Computed values

crystal & space group & system & method & theoretical electronic band gap [eV] & measured \\
\hline
Al1 Ir1 Mg1 Rh1 & F$\bar{4}$3m, no. 216 & (001)-plane biaxial strain: +3% & SOGGA & 0.00 & - \\
Ga1 H1 Si1 Sr1 & P3m1, no. 156 & - & GW (G0W0 from HSE06) & 1.13 & - \\
BaPb & P63/mmc & - & vdW-DF-C09 & 0.00 & - \\
Ag2 Mg1 S4 Sn1 & P$\bar{4}$2m, no. 111 & - & r2SCAN meta-GGA & 0.94 & - \\
Li2MnCl4 & I-42m & +2.4% biaxial strain in the (001) plane, other dimensions held & WC & 2.80 & - \\
Ga2 Mg3 O6 & R3m, no. 160 & at the lattice parameters of Mg$_3$In$_2$O$_6$ & GGA-PBEsol & 1.58 & - \\
Ga1 S1 Se1 Tl1 & P3m1, no. 156 & - & AK13 & 0.76 & - \\
Fe6Si & R-3m & - & OFR2 & 0.00 & - \\
Ag1 Al1 Sc1 Sn1 & Pmmm, no. 47 & - & OFR2 & 0.00 & - \\
SiGe & Pnnm & on the lattice of SiSn & r²SCANh & 0.24 & Si0.5Ge0.5 (alloy, amorphous): optical gap = 1.45 eV (film, hydrogenated a-Si,Ge:H, about 50 at.% Ge, glow discharge, Tauc plot) \\
Au2InPd7Sn2 & Cm & - & HSE03+SOC & 0.00 & - \\
Ba1 Bi1 Li1 & P6$_3$/mmc, no. 194 & - & PBEsol+D3 & 0.39 & - \\
O8 S2 Zr1 & C2/m, no. 12 & at the lattice parameters of PtS$_2$O$_8$ & HSE06 hybrid DFT & 5.40 & - \\
Bi1 N1 Ni1 O1 & P4/nmm, no. 129 & under an applied pressure of 6 GPa & HSEsol & 0.00 & - \\
C10H10Cl4N2Pt & C2/m & at 3 GPa & rVV10 & 0.87 & - \\
Co1 Fe4 Mn1 Ni2 Pt4 & P4mm, no. 99 & - & HSE12s & 0.00 & - \\
Hf1 S8 Sn2 Zr1 & P2/m, no. 10 & +6.75% shear deformation between [100] and [010] & rev-vdW-DF2 & 0.00 & - \\
B2 NpTe & - & - & HSE06 hybrid DFT & 0.00 & - \\
Al5 Ta1 Ti4 & P4/mmm, no. 123 & - & HSE06 hybrid DFT & 0.00 & - \\
Mo1 Pt4 Si6 W1 & Pm, no. 6 & (001)-plane biaxial strain: -2% & optB88-vdW & 0.00 & - \\
beta-Ge$_3$N$_4$ & - & +2.4% shear deformation between [1$\bar{1}$00] and [11$\bar{2}$0] & DD-r²SCANH & 4.36 & - \\
LiRuC2O6 & R-3 & - & GGA-PBEsol & 0.00 & - \\
L12 TiIr$_3$ & Pm$\bar{3}$m, no. 221 & under an applied pressure of 8 GPa & GGA-PBEsol & 0.00 & - \\
Ba4SnGe3O12 & P1 & -2% biaxial strain in the (001) plane & HSE06 hybrid DFT & 4.70 & - \\